Calculated properties

PBEsol ΔSCF on r2SCAN+rVV10 geometries predicts that a Cl atom (in AlCl3; bonded to Al; one of 6 alike) of reacted Al2Cl6 (split into 2 × AlCl3 (on O)) on (101)-oriented α-cristobalite SiO2 with a single-silanol surface concentration of 4.9 × 10¹⁴ cm⁻² (surface coverage 0.61 nm⁻²) (remark: not checked against measurements; other products may be lower) has a Cl 2p3/2 core-level shift (CLS) from the line of Cl bound to Al in gas-phase Al2Cl6 of -1.38 eV.
transition-state theory on HSE06-D3(BJ)//r2SCAN+rVV10 gives the reaction SiH3Cl → SiH3* + Cl* on adsorbate-free Ge(100) with p(2×2) dimer buckling (in-plane cell area 1.28 nm², pressure of the gas 10 Pa) (remark: r2SCAN+rVV10 missed its lab check on sticking probabilities; a by-product's leaving isn't counted; a lower path may exist; the product can fall back, so it assumes a further step that takes 1 s) a log10(r_net / s⁻¹) per site at 150 °C, competing reactions neglected of 3.3, a log10(r_net / s⁻¹) per site at 250 °C, competing reactions neglected of 2.2, a log10(r_net / s⁻¹) per site at 350 °C, competing reactions neglected of 0.2 and a log10(r_net / s⁻¹) per site at 450 °C, competing reactions neglected of -1.3.
optB88-vdW//rev-vdW-DF2 gives MoOCl3 adsorbed on (112)-oriented, Si-terminated tetragonal MoSi2 after prior adsorption of 12.1 O atoms/nm² (simulation cell of 1.24 nm² in the surface plane) (remark: the same calculation in rev-vdW-DF2 missed its lab check on clean surfaces; the surface itself rearranges; it may split as it lands; the layer has a lower arrangement that the search missed; may include a further rebuilding of the surface) a surface binding energy of the adsorbate, Eb (negative if bound) of -0.81 eV.
r²SCAN gives β-Ga2O3 (C2/m) with W on 8.33% of the Ga sites (3.2×10²¹ cm⁻³) (periodic array of neutral dopants, site beside 6 O, at the undoped r2SCAN lattice, site symmetry m) (remark: not checked against measurements) an average W nearest-neighbor distance of 2.092 angstrom, a shortest bond length around W of 2.058 angstrom, a longest bond length around W of 2.127 angstrom, a W displacement from the substitutional site of 0.02 angstrom, a net magnetisation per impurity atom of 2.95 Bohr magnetons and an average nearest-neighbor distance of the replaced atom in the undoped crystal of 1.998 angstrom.
RPBE predicts that the Ag_Al-Vac_Al associate in Al (aluminum) (space group Fm-3m) (in the lowest-lying minimum on its diffusion path) (remark: the same calculation in PBEsol missed its lab check) has a minimum principal component of the elastic dipole tensor (positive = expansive) of -1.8 eV, a middle principal value of the elastic dipole tensor Pij (positive = expands the crystal) of -1.6 eV and a P1 (elastic dipole principal values ordered P1 ≥ P2 ≥ P3, positive for dilatation of the crystal) of -1.4 eV.
RPBE//rev-vdW-DF2 predicts that the reaction Si(CH3)2(CHCH2)* → Si(CH3)2* + CH2CH* on Al-terminated θ-CuAl2(001) (remark: not checked against measurements) has a reaction energy at infinite separation of the adsorbed species of -0.34 eV.
PBE0-D3(BJ)/SMD//B3LYP-D4 with no outer waters gives the aqueous conversion of [In(NH3)3(H2O)3]³⁺ (octahedral, singlet) to [In(NH3)3(H2O)4]³⁺ (pentagonal bipyramidal, singlet) (balanced with H2O(l)) (remark: not checked against measurements) a standard Gibbs free energy change at 25 °C of 25.6 kJ/mol.
RPBE ΔSCF on r2SCAN+rVV10 geometries gives an N atom (bonded to 2 C and Si; one of 3 alike) of gaseous tris(dimethylamino)(methyl)silane (SiMe(NMe2)3) (free molecule) a N 1s CEBE (vs. vacuum, calibrated to one measured line) of 403.56 eV and a N 1s binding energy shift relative to N bonded to 3 H in gas-phase NH3 of -1.96 eV.
transition-state theory with Eckart tunneling on ωB97M-V//ωB97X-D3(BJ) predicts that the gas-phase protolysis MoCp(CO)2(NO) + HCl → MoCl(CO)2(NO) + CpH (remark: this method missed its lab check on rates) has a log10(k∞/cm³ molecule⁻¹ s⁻¹) at 100 °C of -29.9, a log10(k∞/cm³ molecule⁻¹ s⁻¹) at 200 °C of -26.5, a log10(k∞/cm³ molecule⁻¹ s⁻¹) at 300 °C of -24.3 and a log10(k∞/cm³ molecule⁻¹ s⁻¹) at 400 °C of -22.7.
HSE06-D3(BJ)//r2SCAN+rVV10 gives the reaction PH3(g) → PH2* + H* (dissociative adsorption) at the two atoms of one dimer (bare Si and bare Si) on clean Si0.25Ge0.75(001)-(2×1) (2.51 nm² slab cell) (remark: not checked against measurements; one random arrangement of the alloy) an adsorption energy before reaction (negative if bound) of -1.39 eV and an energy of the product relative to the separated reactants of -2.34 eV.
scalar-relativistic LDA gives a single gas-phase pair of neutral Na and Ga atoms (lowest potential curve found, separated-atom asymptote set to zero) (remark: not checked against measurements) an interaction energy ΔE_int at 0.45 Å of 921.0 eV, an interaction energy ΔE_int at 0.5 Å of 677.4 eV, an interaction energy ΔE_int at 0.6 Å of 391.7 eV, an interaction energy ΔE_int at 0.7 Å of 240.1 eV, an interaction energy ΔE_int at 0.8 Å of 144.3 eV and an interaction energy ΔE_int at 0.9 Å of 86.77 eV.
a collision-limit estimate on r2SCAN-D4//PBE0-D3(BJ) predicts that the gas-phase reaction PtI2 → PtI + I (remark: not checked against measurements; spin-orbit coupling is treated only roughly; the program warned about an electronic state) has a log10 of the upper-bound first-order rate constant (s⁻¹) in the high-pressure limit at 200 °C of -13.0, a log10 of the upper-bound first-order rate constant (s⁻¹) in the high-pressure limit at 300 °C of -7.8 and a log10 of the upper-bound first-order rate constant (s⁻¹) in the high-pressure limit at 400 °C of -4.1.
HSE predicts that V_O with NH added, near the amorphous Al2O3/amorphous InGaZnO4 interface (z = 2.4 Å into amorphous InGaZnO4, with z = 0 at interface 1) (remark: one site in one model; a nearby site is lower; a lower state of another sort isn't counted; a lower structure may be missing; not checked against measurements) has an energy of the passivating reaction with atom exchange against N2 and H2 molecules (negative when exothermic), Fermi level mid-gap in amorphous InGaZnO4 of 1.15 eV and a reaction energy of defect + NH3 → passivated defect + H2 (negative if exothermic), Fermi level at mid-gap of amorphous InGaZnO4 of 2.26 eV.
r2SCAN+rVV10 gives the band of the rock of CH3 bonded to N (mixed with the rock of CH3 bonded to C; the lower in wavenumber of 2 such; 6 modes per cell) at the reacting site after the step Si-H* + Hf(NEtMe)4 → Si-Hf(NEtMe)3* + HNEtMe on Si(111), with one H on each top Si atom (1.2 nm² cell) (remark: not checked against measurements; this method's intensities are noisy on Si and Ge, and weak ones by twofold or more; the product may have lower forms) a per-cell infrared absorption intensity for light polarized normal to the surface of 12 km/mol.
RPBE//r2SCAN+rVV10 gives the etch step F2(g) → F (on a further Si) + F (on the site's own Si and its neighbour Ge), with the surface's Si-Ge parted (the first reaction of F2 near the Si-Si back bond of (*Ge)(*GeF)(*Si)SiF) on Si0.5Ge0.5(100)-(2×1), with one F on each dimer atom (at a site with one Si that starts bonded to F at 1.59, Si at 2.35, Ge at 2.39 and Ge at 2.47 Å, 1.22 nm² cell) (remark: not checked against measurements; one random arrangement of the alloy) a reactant adsorption energy (negative if bound) of 0.26 eV and an E(product) − E(separated reactants) of -5.89 eV.
ωB97M-V/SMD//B3LYP-D4 with 12 explicit outer waters plus a DLPNO-CCSD(T) correction found without them gives the reaction of [Sn(OH)6]²⁻ with C3H4O4 in water to give [Sn(C3H2O4)(OH)4]²⁻ plus 2 H2O (ligand, in any protonation state: malonate) (remark: not checked against measurements, and ωB97M-V/SMD's mean absolute error on binding constants is 1.8 log units) a log Keq at 25 °C of 10.9.
r2SCAN + dilute-defect thermodynamics predicts that OsAl (space group Pm-3m) (0.2 at% Os above stoichiometry) (remark: this method missed its lab check on diffusion in compounds; a lower path may exist; uses lower magnetic states in which it wasn't relaxed) has a Q_eff (300 °C, Os antisite-vacancy pair, formation + migration) of 4.11 eV, an effective Ea of diffusion by the divacancy mechanism at 300 °C, sum of formation and migration energies of 6.12 eV and an apparent activation energy for interstitial-mediated diffusion at 300 °C, Al interstitial, formation plus migration of 6.72 eV.
binary-encounter-Bethe (BEB) theory on Hartree-Fock orbitals with an ωB97M-V threshold gives gaseous AsOBr3 (name: tribromooxoarsenic) (remark: not checked against measurements) a total electron ionization cross section at 12 eV of 0.331 Å², a total electron ionization cross section at 15 eV of 2.19 Å², a total electron ionization cross section at 20 eV of 5.89 Å², a total electron ionization cross section at 30 eV of 10.7 Å², a total electron ionization cross section at 50 eV of 14.5 Å² and a total electron ionization cross section at 70 eV of 15.1 Å².
HSE predicts that Hf2Hg (space group I4/mmm) (at the r2SCAN equilibrium geometry) (remark: the lattice has imaginary phonons at 295 K in one or more functionals) has a product of bulk resistivity and electron mean free path for current along a, with constant mean free path of 13.0 ×10⁻¹⁶ Ω m², a ρλ along the c axis at constant λ of 41.5 ×10⁻¹⁶ Ω m² and a resistivity × mean free path (constant MFP, based on direction-averaged conductivity) of 16.8 ×10⁻¹⁶ Ω m².
rev-vdW-DF2 predicts that SiH2Cl2 on clean Mo(110) (coverage 0.89 per nm², reacted: split into SiH2 (on Mo) and 2 × Cl (on Mo), 2 Si-Cl bonds opened) (remark: the same calculation in r2SCAN+rVV10 missed its lab check; other products may be lower) has an E_ads for reactive adsorption from the gas phase (negative if exothermic) of -4.33 eV.
scalar-relativistic LDA gives a single gas-phase pair of neutral Tc and Bi atoms (lowest potential curve found, separated-atom asymptote set to zero) (remark: not checked against measurements) an interaction energy ΔE_int at 0.4 Å of 8034.2 eV, an interaction energy ΔE_int at 0.45 Å of 5615.3 eV, an interaction energy ΔE_int at 0.5 Å of 4041.4 eV, an interaction energy ΔE_int at 0.6 Å of 2246.7 eV, an interaction energy ΔE_int at 0.7 Å of 1303.5 eV and an interaction energy ΔE_int at 0.8 Å of 772.1 eV.
r²SCAN gives an undercoordinated Si atom with two Si neighbours and one O neighbour near the interface of an Al-doped HfO2/SiO2 stack on Si(001) (0.5 Å from the bottom SiO2/Si(001) interface (interface 4), on the Si side) (remark: one site in one model; the same calculation in HSE06 failed its lab check) a Hubbard U of the defect level, U_eff, with q = 0 as the middle charge state of 0.83 eV.
r²SCAN predicts that a Ga atom (bonded to 4 O; 2.36 Å from the defect) at interstitial H (charge +1; as a hydroxyl; nearest metals Ga at 2.4 Å, In at 2.7 Å, Ga at 2.8 Å, In at 2.8 Å and In at 2.8 Å) in amorphous 4:2:3 indium-gallium-zinc oxide (remark: not checked against measurements; a learned potential made the glass; without the cell's charged background, about 0.2 eV higher per unit of positive charge; with the core hole its sign may differ) has a ΔEB(Ga 1s, initial state) with respect to the pristine-film Ga average of 0.21 eV and a ΔEB(Ga 1s, initial state) with respect to the same site in the defect-free cell of 0.31 eV.
r²SCAN gives nitrogen substituting for oxygen in amorphous indium gallium zinc oxide (In:Ga:Zn = 1:1:2) (charge 0, with N bonded to Ga at 1.92 Å, Zn at 1.95 Å, Zn at 2.05 Å, In at 2.18 Å) (remark: a learned potential made the glass) a Bader charge q_Bader of that N of -1.26 e.